Computed values

| Crystal | Space group | Method | Result |
|---|---|---|---|
| Ga4La3Si2 | C2/m, no. 12 | r²SCAN | field gradient Vzz (Si) -2.11 ×10²¹ V/m²; field gradient's asymmetry (Si) 0.23 |
| AgLaCaGe | F-43m, no. 216 | r²SCAN | plasma frequency 3.03 eV; rms Fermi velocity 5.48 ×10⁵ m/s; resistivity times mean free path 31.7 ×10⁻¹⁶ Ω m² |
| Ti2TlCl6 | C2/m, no. 12 | r2SCAN+U+rVV10 | sizes of spin moments (with spin-orbit coupling, Ti) 1.19 μB; net spin moment (with spin-orbit coupling) 3.00 μB per formula unit |
| BaWO3(SeO3) | P21/c | r²SCAN | mean electron effective mass 2.20 electron masses |
| KPH2S4 | I222, no. 23 | r2SCAN shifted to the HSE06 gap | refractive index at long wavelengths 2.13; electronic permittivity 4.53; refractive index at 589 nm 2.21; birefringence at long wavelengths 0.336; birefringence at 589 nm 0.388; Abbe number 19 |
| Pt6Sr2SiB | R-3m, no. 166 | r²SCAN | interband ε2 (3 eV) 11; interband ε2 (5 eV) 5.4 |
| TiSr7N6 | Pbcn, no. 60 | r²SCAN | electrons per atom (filled shells, Ti 3d) 2.6; band centre from the valence band top (filled shells, Ti 3d) -1.74 eV; electrons per atom (filled shells, N 2p) 4.7; band centre from the valence band top (filled shells, N 2p) -0.89 eV |
| Ir3Ca2O8 | R-3m, no. 166 | r²SCAN | electrons per atom (filled shells, Ir 5d) 6.8; band centre from the Fermi level (filled shells, Ir 5d) -3.24 eV; electrons per atom (filled shells, O 2p) 5.0; band centre from the Fermi level (filled shells, O 2p) -4.57 eV |